First-principles data

ferroelectric LiTaO3, (11-20) slab, 10.4-Å-thick slab; vdW-DF (remark: doubtful: it includes the strain energy of another functional's geometry); surface energy per unit area 1.25 J/m²
TiNbSi4 [Amm2], (010) surface, 5.3 Å film; DFT (PBE) (remark: doubtful: it includes the strain energy of another functional's geometry); surface energy per unit area 1.96 J/m²
zinc-blende TaC, (110) slab, 6.8-Å-thick slab; rev-vdW-DF2 (remark: doubtful: it includes the strain energy of another functional's geometry); surface energy per unit area 2.45 J/m²; vs measured: TaC (phase not stated): mean surface energy 1.29 J/m² (1373 K)
cesium hafnium chloride (Cs2HfCl6) [Fm-3m], (110) slab, 10.9-Å-thick slab; DFT (PBEsol); surface energy per unit area 0.09 J/m²
tungsten boride (W2B) [I4/mcm], (101) slab, 9.1-Å-thick slab; DFT (PBEsol) (remark: doubtful: it includes the strain energy of another functional's geometry); surface energy per unit area 3.70 J/m²
CGeSi6 [P3m1], (11-20) slab, 3.7-Å-thick slab; DFT (PBEsol) (remark: doubtful: it includes the strain energy of another functional's geometry); surface energy per unit area 0.80 J/m²
Hf2RuNi [P4/mmm], (110) surface, 9.1 Å film; DFT (PBE); surface energy per unit area 1.78 J/m²
L21 NbNi2Al, (110) slab, 6.3-Å-thick slab; PET-OMat-S (machine-learned potential); surface energy per unit area 1.90 J/m²